First-principles data

rSCAN predicts that the tungsten vanadium oxide WVO₄ in Pmn2₁ (+3% biaxial strain in the (010) plane, other dimensions held) has a magnetic moment per atom of 0.3 Bohr magnetons per atom.

LDA predicts that the iron platinum silicide FePt₃Si₄ in R3 has an electronic density of states near the Fermi level (within about 0.2 eV) of 0.444 states/eV per atom.

GW (G0W0 from PBE) gives Ga₃Sc₂AlPN₅ in P3 a computed Eg (direct) of 3.456 eV.

GGA-PBEsol predicts that the gallium aluminum arsenide Ga₂AlAs₃ in P4̄m2 (+1.5% biaxial strain in the (110) plane) has a lattice parameter along the a axis of 4.027 angstrom, a c-axis lattice parameter of 17.29 angstrom, a ρ_calc of 4.635 g cm⁻³, a mean nearest-neighbour distance of 2.474 angstrom, a smallest first-neighbour distance of aluminum of 2.472 angstrom and a maximum first-shell bond length around aluminum of 2.472 angstrom.